Calculated properties

orthorhombic Cs<sub>2</sub>Te<sub>3</sub> in Cmc2<sub>1</sub> by r2SCAN, on the structure from r2SCAN+rVV10, of the electrons alone → r2SCAN refractive index 2.736, r2SCAN birefringence 1.215
tetragonal KLiBe<sub>2</sub>F<sub>6</sub> in P4<sub>2</sub>/n by r2SCAN, on the structure from r2SCAN+rVV10, of the electrons alone, at long wavelengths → r2SCAN refractive index 1.305, r2SCAN birefringence 0.003
orthorhombic MgSbAs in I2<sub>1</sub>2<sub>1</sub>2<sub>1</sub> by r2SCAN, on the structure from r2SCAN+rVV10, of the electrons alone, at long wavelengths → r2SCAN refractive index 3.402, r2SCAN birefringence 0.199
PbCdP2Se6 in P21 by r2SCAN, on the structure from r2SCANh, of the electrons alone, at long wavelengths → r2SCAN refractive index 2.762, r2SCAN birefringence 0.285
triclinic PdAsP in P-1 by r2SCAN, on the structure from r2SCAN+rVV10, of the electrons alone, at long wavelengths → r2SCAN refractive index 4.486, r2SCAN birefringence 0.717
LiBeP in P4/nmm by r2SCAN, on the structure from HSE06, of the electrons alone, at long wavelengths → r2SCAN refractive index 2.741, r2SCAN birefringence 0.302
monoclinic Li<sub>2</sub>TiO<sub>3</sub> in C2/m by r2SCAN, on the structure from HSE06, of the electrons alone, at long wavelengths → r2SCAN refractive index 2.082, r2SCAN birefringence 0.325
KNbO3 in R-3 by r2SCAN, on the structure from HSE06, of the electrons alone, at long wavelengths → r2SCAN refractive index 1.882, r2SCAN birefringence 0.317; vs measured: KNbO3 (Amm2): refractive index 2.2 (single crystal, at 633 nm); KNbO3 (orthorhombic, Amm2): size of the birefringence 0.1789 (single crystal, at 532 nm)
Bi8GaB23S48 in P1 by r2SCAN, on the structure from r2SCAN+rVV10, of the electrons alone, at long wavelengths → r2SCAN refractive index 2.352, r2SCAN birefringence 0.465
tetragonal ZnAs<sub>2</sub> in I4<sub>1</sub>22 by r2SCAN, on the structure from r2SCAN+rVV10, of the electrons alone, at long wavelengths → r2SCAN refractive index 3.814, r2SCAN birefringence 0.144
Rb2NaSc(BO3)2 in P-3m1 by r2SCAN, on the structure from HSE06, of the electrons alone, at long wavelengths → r2SCAN refractive index 1.734, r2SCAN birefringence 0.123
orthorhombic Sc(CN<sub>2</sub>)F in Pmmm by r2SCAN, on the structure from HSE06, of the electrons alone, at long wavelengths → r2SCAN refractive index 1.897, r2SCAN birefringence 0.736
LiZnP in F-43m by r2SCAN, on the structure from HSE06, of the electrons alone, at long wavelengths → r2SCAN refractive index 2.968, r2SCAN birefringence 0.000
monoclinic MgHF in C2/m by r2SCAN, on the structure from HSE06, of the electrons alone, at long wavelengths → r2SCAN refractive index 1.425, r2SCAN birefringence 0.163
K4Li3Be3(BF4)F12 in Cc by r2SCAN, on the structure from r2SCAN+rVV10, of the electrons alone, at long wavelengths → r2SCAN refractive index 1.309, r2SCAN birefringence 0.001
La4O5Te in P-3m1 by r2SCAN, on the structure from HSE06, of the electrons alone, at long wavelengths → r2SCAN refractive index 2.319, r2SCAN birefringence 0.037
monoclinic TlCaSbTe<sub>3</sub> in C2/m by r2SCAN, on the structure from rev-vdW-DF2, of the electrons alone → r2SCAN refractive index 4.399, r2SCAN birefringence 0.990
MgZnSi<sub>2</sub>O<sub>6</sub> orthopyroxene by r2SCAN, on the structure from r2SCAN+rVV10, of the electrons alone, at long wavelengths → r2SCAN refractive index 1.706, r2SCAN birefringence 0.018